{"compound": "MgHfN2", "space_group": "I41/amd", "system": "holes", "method": "HSE06 + spin-orbit coupling", "peak relaxation-time-normalized power factor at 300 K with S at least 100 μV K⁻¹ in absolute value [×10¹⁰ W/(m K² s)]": 5.8, "peak relaxation-time-normalized power factor at 600 K with S at least 100 μV K⁻¹ in absolute value [×10¹⁰ W/(m K² s)]": 22}
{"compound": "SrAg(SO4)2", "space_group": "P-1", "method": "DFT (r2SCAN)", "vibrational Helmholtz free energy at 50 K [meV/atom]": 85, "vibrational Helmholtz free energy at 100 K [meV/atom]": 83, "vibrational Helmholtz free energy at 200 K [meV/atom]": 71, "vibrational Helmholtz free energy at 298 K [meV/atom]": 53, "vibrational Helmholtz free energy at 600 K [meV/atom]": -36, "vibrational Helmholtz free energy at 1000 K [meV/atom]": -205}
{"compound": "BeSnAsP", "space_group": "I2_12_12_1", "method": "DFT (r2SCAN)", "remark": "without LO-TO splitting", "highest optical phonon frequency at Γ [cm⁻¹]": 542}
{"compound": "Bi2Nb3S6", "space_group": "P6_3/mcm", "method": "DFT (r2SCAN)", "Bi phonon band center [cm⁻¹]": 64, "Nb phonon band center [cm⁻¹]": 206, "S phonon band center [cm⁻¹]": 296}